DFT results

* B1 Ca2 N1 (C2/m): r2SCAN bulk modulus 44 GPa
* Rb2 Se3 (Cmc2$_{1}$): r2SCAN+rVV10 bulk modulus 18 GPa
* In1 La1 Ni5 (P6$_{3}$/mmc): r2SCAN bulk modulus 132 GPa
* Hf3SnC (Cmcm): r2SCAN bulk modulus 144 GPa
* Cr1 In17 Mo3 O36 (P1): r2SCAN bulk modulus 167 GPa
* O6 Sb1 Sr2 Y1 (P2$_{1}$/c): r2SCAN+rVV10 bulk modulus 149 GPa
* Cd8 Cr1 Te32 Zn23 (P$\bar{4}$2m): r2SCAN+rVV10 bulk modulus 49 GPa
* Nb4 Sn3 (I4/mmm): r2SCAN bulk modulus 146 GPa
* orthopyroxene MgGeO$_{3}$: r2SCAN bulk modulus 118 GPa; vs experiment: MgGeO3 (ilmenite, R-3): bulk modulus 195 GPa (powder, isothermal, diamond anvil cell XRD)
* Sr2AlGe3 (P3m1): r2SCAN bulk modulus 49 GPa
* Ti2Rh5Al (Pbam): r2SCAN bulk modulus 231 GPa
* Ga1 Ni1 Zn1 (P4$_{2}$/mmc): r2SCAN+rVV10 bulk modulus 124 GPa
* S3 Sb1 Sc4 (P6$_{3}$/mmc): r2SCAN+rVV10 bulk modulus 98 GPa
* Se2 Sn1 Ta1 (P$\bar{6}$m2): r2SCAN+rVV10 bulk modulus 71 GPa
* Ge1 Na2 Se3 (P2$_{1}$/c): r2SCAN+rVV10 bulk modulus 20 GPa
* Cl1 O2 Sb1 Zn1 (P2$_{1}$/c): r2SCAN+rVV10 bulk modulus 25 GPa
* Ga4 Hf5 (Pnma): r2SCAN bulk modulus 129 GPa
* Fe3 Rh1 (Fm$\bar{3}$m): r2SCAN bulk modulus 205 GPa
* Cd5 Se4 Te1 (I$\bar{4}$m2): r2SCAN+rVV10 bulk modulus 52 GPa
* O32 Sn1 Sr3 V12 (Cm): r2SCAN+U bulk modulus 52 GPa
* Hf1 Ni2 (I4/mmm): r2SCAN bulk modulus 173 GPa
* O13 Ra3 V4 (C2/c): r2SCAN bulk modulus 45 GPa
* Ag3 Li1 Mn2 O6 (C2/m): r2SCAN+U bulk modulus 138 GPa
* As2 Ba1 O6 (C2/c): r2SCAN+rVV10 bulk modulus 75 GPa